DFT results

At the r2SCAN, for one domain at 0 K level, BaZn(BO3)F (space group P-6) shows a size of the longitudinal piezoelectric coefficient d along c of 0.0 pC/N. According to r²SCAN, ZrMo7(113) surface (space group P4/mmm) has a work function of 4.1 eV.